Calculated properties

- bare Ru(0001) surface, reaction [C6H15O3Si]* + HfCp2Me2 → Me* + [C6H15O3Si]Hf(C5H5)2Me* (HfCp2Me2 = bis(cyclopentadienyl)dimethylhafnium) at a full inhibitor layer of trimethoxy(propyl)silane (bound by Si(nPr)(OMe)3 → SiC6H15O3* + ½ H2; 1.9 per nm²), simulation cell cross-section 1.57 nm²: optB88-vdW//r2SCAN+rVV10 (remark: not checked against measurements; an unconfirmed saddle) transition-state energy (relative to the separated reactants) 0.60 eV, activation barrier (from the adsorbed state) 1.45 eV